Task: estimate the r2SCAN meta-GGA result for the (301) surface of YPd4Cu6Au2 (Cm).
Answer: surface energy 1.50 J/m²

Q: What does r2SCAN meta-GGA give for the (0001) surface of Li4Ba3SrP4 (P-3m1)?
A: The surface energy is 0.71 J/m².